Simulation summary

| Compound | Symmetry | System | Functional | Remark | Calculated widest DOS gap near the Fermi level E_F [eV] | Calculated gap between the highest occupied and lowest unoccupied levels [eV] |
|---|---|---|---|---|---|---|
| CoHfF6 | R-3 | point defect V_Hf×, 32-atom supercell | DFT (PBEsol) | doubtful: the moment doesn't fit the electron count, so bands are partly filled on this k-mesh | 0.802 | 0.000 |